Computed values

According to PBEsol, anatase TiO2 with 2 Al for Ti and 1 O vacancy in 12 formula units (one quasi-random cell, stress-free, space group P1, the ideal anatase cell's axes a ≤ b) (remark: the same calculation in PBEsol on the r2SCAN+rVV10 structure missed its lab check) has an optical permittivity along a of 5.79, an optical permittivity along b of 5.42 and an optical permittivity along c of 5.48.